{"formula": "RbKH₂S₂O₆", "sg": "P1", "case": "under uniaxial strain of +1.5% in the [001] direction", "xc": "PET-OMAD-S (machine-learned potential)", "volume [Å³/atom]": 14}
{"formula": "Co2O", "sg": "Pnnm", "case": "on the lattice of Co2N", "xc": "r2SCAN+SOC", "magnetic moment [μB/atom]": 1.4}
{"formula": "La₂YIn₃S₆", "sg": "C2/m", "xc": "HSE12", "calculated band gap [eV]": 2.2}
{"formula": "Ti₃IrCu₂Al₃", "sg": "P6̄2m", "case": "at p = 12 GPa", "xc": "DFT-LDA", "density of states within about 0.2 eV of the Fermi level [states/eV per atom]": 0.817}